DFT results

Within DFT-PBEsol, FeMnCr4B4 [P4/m] is found to have a magnetic moment per atom of 0.3 μB/atom.